Computed values

At the GGA-PBEsol level, monoclinic Al8GaInP8Sb2 (C2) shows a volume of 22.4 Å³ per atom.
According to HSE06+D3(BJ), a neutral Te antisite on the S site (next to 3 Bi and 3 Sb) in monoclinic Bi3S3SbTe3 (Cm) (30-atom supercell, elemental reference states) (remark: doubtful: it includes the strain energy of another functional's geometry) has a formation energy of 0.35 eV.
According to rev-vdW-DF2, the (100) surface of Ag2In3 (C2/m) (13.5 Å film) has a density of states within about 0.2 eV of the Fermi level of 0.373 states/eV per atom.
At the HSEsol level, rhombohedral F6LiSb (R-3) shows a calculated widest gap near the Fermi level of 7.679 eV and a calculated gap between filled and empty levels of 7.679 eV.
At the HSE level, trigonal HgSe4Zn3(11-20) (P3m1) (8.1 Å slab) shows an ionization potential of 6.25 eV.
According to GGA-PBEsol, trigonal CdHgSSe (P3m1) has a volume of 26.7 Å³ per atom.
According to GGA-PBEsol, trigonal CF2N2Sr2(11-20) (P-3m1) (10.0 Å slab) has an ionization potential of 4.05 eV.
At the r²SCAN-L level, a neutral Pt vacancy (next to 2 Hf and 10 Pt) in tetragonal HfPt8 (I4/mmm) (supercell size: 27 atoms) shows a density of states within about 0.4 eV of the Fermi level of 0.795 states/eV per atom.
According to MVS, Mg3TiCoRh3 (I212121) has a calculated band gap of 0.00 eV.
According to SCAN+rVV10, orthorhombic GaInSSe (Ima2) (remark: doubtful: it includes the strain energy of another functional's geometry) has a formation energy of -0.58 eV per atom.
According to GGA-PBEsol, Ta6Nb6PdPt3 (R3) has a formation energy of -0.37 eV per atom.
At the HSE level, tetragonal Al4ScY3 (P4/mmm) (remark: doubtful: it includes the strain energy of another functional's geometry) shows a formation energy of -0.49 eV per atom.
According to HSE06+D3(BJ), Bi substituting for Te (site 2 of 3) in trigonal Hf2NbS3Te3 (P3m1) (1 in every 12 substituted) has a density of states within about 0.4 eV of the Fermi level of 0.368 states/eV per atom.
According to HSE, tetragonal AlP(001) (P4_2/mnm) (11.7 Å slab) has a mean distance to the nearest neighbour of 2.325 Å, a distance between the film's outermost nuclei of 10.03 Å and a shortest distance between two atoms of 2.302 Å.
According to r²SCAN+D3(BJ), Al substituting for Ga in tetragonal Ga2S2Te (I4_1md) (1 in every 12 substituted) has a calculated widest gap near the Fermi level of 2.459 eV and a calculated gap between filled and empty levels of 2.459 eV.
At the LAK level, Pt substituting for Pd in hexagonal Ir2PdW (P-6m2) (doped at 1 in 9, biaxially strained by +0.75% in the (0001) plane) shows a density of states within about 0.4 eV of the Fermi level of 0.645 states/eV per atom.
According to HSE, a neutral Ge vacancy (site 2 of 2) in trigonal Ge2SnTe3 (P3m1) (supercell size: 24 atoms) has a calculated widest gap near the Fermi level of 0.606 eV and a calculated gap between filled and empty levels of 0.000 eV.
At the r²SCAN+D4 level, a two-dimensional structure of tetragonal I2O2Sr2Zn (I4/mmm) (3-layer stack) shows an ionization potential of 5.45 eV.
According to r²SCAN, the (001) surface of Ti4MnSe8 (F-43m) (15.5 Å film) (remark: doubtful) has a surface energy of 0.25 J/m².
At the MACE-MPA-0 (machine-learned potential) level, monoclinic Ba2Bi4Mg2Sc (C2/m) shows a formation energy of -0.68 eV per atom.
According to HSE12s, tetragonal Au2Mg3Pt(110) (P4/mmm) (6.7 Å slab) has a calculated band gap of 0.00 eV.
According to GGA-PBEsol, a neutral Al vacancy (site 3 of 3) in InAl3As4 (P3m1) (32-atom cell) (remark: doubtful: the moment doesn't fit the electron count, so bands are partly filled on this k-mesh) has a calculated widest gap near the Fermi level of 0.856 eV and a calculated gap between filled and empty levels of 0.000 eV.
At the r²SCAN level, tetragonal BeGeSb2(110) (I-42d) (8.2 Å slab) shows an ionization potential of 4.81 eV.
According to r²SCAN, monoclinic Cl2O2W (Cc) (remark: doubtful) has a hole mass (harmonic mean over directions) of 2.322 m_e.
At the MACE-MPA-0 (machine-learned potential) level, a neutral Ag antisite on the Pd site in cubic AgPd2Se4 (Fd-3m) (56-atom supercell, elemental reference states) shows a formation energy of 1.11 eV.
At the r²SCAN+D3(BJ) level, trigonal Pt2SSe5Sn (P3m1) shows a lattice constant a of 3.724 Å and a lattice constant c of 16.74 Å.
At the HSE level, Al substituting for In (site 2 of 3) in monoclinic GaIn5N6 (P2) (1 in every 10 substituted) (remark: doubtful: it includes the strain energy of another functional's geometry) shows a substitution energy of -2.59 eV.
At the HSE level, monoclinic Cu4GeMg2S5Se3Si (Cm) shows a formation energy of -0.73 eV per atom.
At the LDA level, a two-dimensional structure of monoclinic Mo3NbS4Se4 (Cm) (1 ML) shows a work function of 5.83 eV.
At the r²SCAN level, Nb substituting for Ta (site 2 of 2) in hexagonal TaZn3 (P6_3/mmc) (1 in every 12 substituted) shows a substitution energy of -0.41 eV.
According to r²SCAN, the (100) surface of Cd4MnS4Se (I-4) (4.6 Å film) has a net magnetic moment of 0.50 μB per atom.
At the r²SCAN level, a neutral O vacancy (next to 2 Ge and 1 Sc) in Sc4GeO8 (C2/m) (26-atom cell, from the pure elements) shows a formation energy of 4.65 eV.